DFT results

formula & space group & case & experimental value & theory & remark & result \\
\hline
alpha-Zr (0001) & - & 10.3-Å-thick slab & Zr (α (hcp), P63/mmc): mean surface energy 1.9 J/m² & GGA-PBEsol & doubtful: it includes the strain energy of another functional's geometry & surface energy 1.8 J/m2 \\
ordered Ga₀.₄Al₀.₆As (112̄0) & Cm & 6.0-Å-thick slab & - & DFT-LDA & doubtful: it includes the strain energy of another functional's geometry & surface energy 0.9 J/m2 \\
high-temperature tetragonal NbO₅P & - & - & - & GGA-PBEsol & - & static permittivity 12 \\
YLuN2 & P4/mmm & (110) surface, 9.5 Å film & - & DFT-LDA & - & work function 3.4 eV \\
rhombohedral S₂W & - & 2D form, 1 layer thick & - & PET-MAD-S 1.6+D3(BJ) (machine-learned potential) & - & cleavage energy 0.5 J/m2 \\
MnP-type TeZr (100) & - & 3.7-Å-thick slab & - & GGA-PBE & - & work function 4.3 eV \\
ordered Sn₀.₁Ge₀.₇Si₀.₂ & Cm & P-for-Ge substitution (P_Ge) (site 4 of 7), site fraction 1/21 & - & GGA-PBE & - & density of states within about 0.4 eV of the Fermi level 0.160 states/eV per atom \\
NbSi₆W₂ & Fmmm & - & - & GGA-PBEsol & - & energy of formation -0.5 eV/atom \\
CuPd₂Rh₃ & P6̄2m & - & - & GGA-PBE & - & calculated band gap 0.0 eV \\
BiLi₂NbO₆ & R3 & Pb-for-Li substitution (Pb_Li) (site 1 of 2), site fraction 1/14 & - & r²SCAN & - & substitution energy 1.4 eV \\
Li2TaNbO6 & R3 & - & - & HSE & - & calculated band gap 5.7 eV \\
ZrTiTe4 & P2/m & - & - & r2SCAN+rVV10 & - & density of states within about 0.4 eV of the Fermi level 0.361 states/eV per atom \\